Computed values

At the HSE06-D3(BJ)//r2SCAN+rVV10 level, the reaction Al* + 3 F* + 2 pyridine(g) → Al vacancy + AlF3(py)2(g) (py = pyridine) at a top Al atom (originally bonded to 5 F) on α-AlF3(11-20) (1.39 nm² cell) (remark: not checked against measurements) shows an energy change of the overall reaction per etched atom of 1.17 eV.
According to r2SCAN+rVV10, the reaction Ca* + 2 F* + 2 H2(g) → Ca vacancy + CaH2(g) + 2 HF(g) at a top Ca atom (originally bonded to 7 F) on CaF2(111) surface (surface unit cell of 1.52 nm²) (remark: this method missed its lab check on which materials etch) has an energy change of the overall reaction per etched atom of 11.24 eV.
At the rev-vdW-DF2//r2SCAN+rVV10 level, the reaction Ga* + 3 F* + 2 CH3CN(g) → Ga vacancy + GaF3(CH3CN)2(g) at a top Ga atom (originally bonded to 5 F) on GaF3(01-12) at its fivefold site (2.01 nm² cell) (remark: not checked against measurements) shows an energy change of the overall reaction per etched atom of 2.30 eV.
At the RPBE//r2SCAN+rVV10 level, the etch reaction CuCl(s) + iPrOH(g) → Cu(OiPr)(g) + HCl(g) of bulk crystalline CuCl in F-43m (remark: only r2SCAN+rVV10 has a lab check's verdict) shows an energy change of the overall reaction per etched atom of 2.58 eV.
According to RPBE//r2SCAN+rVV10, the reaction Zr* + 4 F* + 4 HBr(g) → ZrBr4(g) + 4 HF(g) at the added Zr atom (originally bonded to 6 F) on β-ZrF4(100) slab with one ZrF4 unit added (surface unit cell of 1.54 nm²) (remark: r2SCAN+rVV10 missed its lab check on which materials etch) has an energy change of the overall reaction per etched atom of 0.73 eV.
According to rev-vdW-DF2//r2SCAN+rVV10, the reaction Pd* + 2 Cl* + THF(g) → Pd vacancy + PdCl2(THF)(g) at a top Pd atom (originally bonded to 4 Cl) on α-PdCl2(110) (surface unit cell of 1.55 nm²) (remark: not checked against measurements) has an energy change of the overall reaction per etched atom of 3.44 eV.
According to rev-vdW-DF2//r2SCAN+rVV10, the reaction Y* + 3 CF3COOH(g) → Y vacancy holding 3 H + Y(CF3COO)3(g) at a top Y atom (originally bonded to 5 O) on clean (111) surface of bixbyite Y2O3 (surface unit cell of 1.94 nm²) (remark: r2SCAN+rVV10 missed its lab check on which materials etch) has an energy change of the overall reaction per etched atom of -0.85 eV.
At the RPBE//r2SCAN+rVV10 level, the reaction Sn* + 4 iPrOH(g) → Sn vacancy holding 4 H + Sn(OiPr)4(g) at a top Sn atom (originally bonded to 5 O) on adsorbate-free rutile-type SnO2(110) (surface unit cell of 1.29 nm²) (remark: r2SCAN+rVV10 missed its lab check on which materials etch; sensitive to the slab's thickness) shows an energy change of the overall reaction per etched atom of 0.00 eV.
According to rev-vdW-DF2//r2SCAN+rVV10, the etch reaction ZnF2(s) + 2 CH3CN(g) → ZnF2(CH3CN)2(g) of bulk ZnF2 in P42/mnm (remark: only r2SCAN+rVV10 has a lab check's verdict) has an energy change of the overall reaction per etched atom of 1.22 eV.
According to RPBE//r2SCAN+rVV10, the reaction In* + 3 F* + 2 NMe3(g) → In vacancy + InF3(NMe3)2(g) at a top In atom (originally bonded to 6 F) on InF3(01-12) (1.17 nm² cell) (remark: not checked against measurements) has an energy change of the overall reaction per etched atom of 1.44 eV.
According to RPBE//r2SCAN+rVV10, the reaction Cu* + I* + CH4(g) → Cu vacancy + Cu(CH3)(g) + HI(g) at a top Cu atom (originally bonded to 3 I) on CuI(110) surface (surface unit cell of 1.52 nm²) (remark: r2SCAN+rVV10 missed its lab check on which materials etch; includes a rearrangement of the surface; the vacancy's form may be peculiar to r2SCAN+rVV10) has an energy change of the overall reaction per etched atom of 3.48 eV.
At the HSE06-D3(BJ)//r2SCAN+rVV10 level, the etch reaction MnCl2(s) + 2 NH3(g) → Mn(NH2)2(g) + 2 HCl(g) of bulk crystalline MnCl2 in R-3m (remark: only r2SCAN+rVV10 has a lab check's verdict) shows an energy change of the overall reaction per etched atom of 5.20 eV.
At the rev-vdW-DF2//r2SCAN+rVV10 level, the reaction Hf* + 4 Cl* + NH3(g) → Hf vacancy + HfCl3(NH2)(g) + HCl(g) at a top Hf atom (originally bonded to 4 O and 3 Cl) on chlorinated monoclinic HfO2(-111), with 9.2 Cl per nm² (1.31 nm² cell) (remark: r2SCAN+rVV10 missed its lab check on which materials etch; includes the strain of a crowded layer; may include a rearrangement of the surface) shows an energy change of the overall reaction per etched atom of 1.66 eV.
At the rev-vdW-DF2//r2SCAN+rVV10 level, the reaction Cr* + 3 F* + 2 Sn(acac)2(g) → Cr vacancy + CrF(acac)2(g) + 2 SnF(acac)(g) at a top Cr atom (originally bonded to 5 F) on fivefold site on the (01-12) surface of CrF3 (surface unit cell of 1.27 nm²) (remark: r2SCAN+rVV10 missed its lab check on which materials etch; includes a rearrangement of the surface; its electronic state is in doubt) shows an energy change of the overall reaction per etched atom of 3.15 eV.
According to rev-vdW-DF2//r2SCAN+rVV10, the reaction Hf* + 4 F* + en(g) → Hf vacancy + HfF4(en)(g) (en = ethylenediamine) at a top Hf atom (originally bonded to 6 F) on HfF4(100) (1.52 nm² cell) (remark: not checked against measurements) has an energy change of the overall reaction per etched atom of 0.91 eV.
At the rev-vdW-DF2//r2SCAN+rVV10 level, the etch reaction TiO2(s) + 4 CH3COOH(g) → Ti(CH3COO)4(g) + 2 H2O(g) of bulk crystalline TiO2 in I41/amd (remark: only r2SCAN+rVV10 has a lab check's verdict; the last uptake includes an O atom's return to its site) shows an energy change of the overall reaction per etched atom of 0.40 eV.
According to HSE06-D3(BJ)//r2SCAN+rVV10, the etch reaction LaF3(s) + 2 Hdmae(g) → LaF(dmae)2(g) + 2 HF(g) (dmae = 2-dimethylaminoethoxide) of bulk crystalline LaF3 in P-3c1 (remark: only r2SCAN+rVV10 has a lab check's verdict) has an energy change of the overall reaction per etched atom of 4.62 eV.
At the HSE06-D3(BJ)//r2SCAN+rVV10 level, the etch reaction SnF4(s) + 3 HBr(g) → SnFBr3(g) + 3 HF(g) of bulk SnF4 in I4/mmm (remark: only r2SCAN+rVV10 has a lab check's verdict) shows an energy change of the overall reaction per etched atom of -0.26 eV.
According to RPBE//r2SCAN+rVV10, the etch reaction BaF2(s) + H(Me2amd)(g) → BaF(Me2amd)(g) + HF(g) (Me2amd = N,N'-dimethylacetamidinate) of bulk crystalline BaF2 in Fm-3m (remark: only r2SCAN+rVV10 has a lab check's verdict) has an energy change of the overall reaction per etched atom of 3.54 eV.
According to r2SCAN+rVV10, the etch reaction MgF2(s) + 2 iPrOH(g) → Mg(OiPr)2(g) + 2 HF(g) of bulk crystalline MgF2 in P42/mnm has an energy change of the overall reaction per etched atom of 5.70 eV.
According to rev-vdW-DF2//r2SCAN+rVV10, the reaction Hf* + 4 F* + 3 Hacac(g) → Hf vacancy + HfF(acac)3(g) + 3 HF(g) at a top Hf atom (originally bonded to 6 F; already out on the surface, 6.3 Å from its lattice site) on HfO2(-111) (monoclinic, fluorinated surface, 18.3 F/nm²) (reconstructed surface, 1.31 nm² cell) (remark: r2SCAN+rVV10 missed its lab check on which materials etch; the surface has many rebuilt forms, and lower ones may exist; the surface is metastable, as it has a lower form) has an energy change of the overall reaction per etched atom of 2.03 eV.
According to ωB97M-V//r2SCAN+rVV10, the reaction Zr* + 4 F* + 3 HI(g) → Zr vacancy + ZrFI3(g) + 3 HF(g) at a top Zr atom (originally bonded to 6 F) on amorphous-phase ZrF4 (surface unit cell of 1.39 nm²) (remark: r2SCAN+rVV10 missed its lab check on which materials etch; one site of one small amorphous model) has an energy change of the overall reaction per etched atom of 4.03 eV.
According to r2SCAN+rVV10, the reaction Sc* + 3 F* + CF3COOH(g) → Sc vacancy + ScF2(CF3COO)(g) + HF(g) at a top Sc atom (originally bonded to 5 F) on fivefold site on the (100) surface of ScF3 (surface unit cell of 1.62 nm²) (remark: this method missed its lab check on which materials etch; includes a rearrangement of the surface; the vacancy's form may be peculiar to r2SCAN+rVV10) has an energy change of the overall reaction per etched atom of 5.05 eV.
At the ωB97M-V//r2SCAN+rVV10 level, the reaction Pb* + 2 F* + HCl(g) → Pb vacancy + PbFCl(g) + HF(g) at a top Pb atom (originally bonded to 7 F) on beta-PbF2 (111) (surface unit cell of 1.35 nm²) (remark: r2SCAN+rVV10 missed its lab check on which materials etch; may include a rearrangement of the surface; the vacancy's form may be peculiar to r2SCAN+rVV10) shows an energy change of the overall reaction per etched atom of 2.50 eV.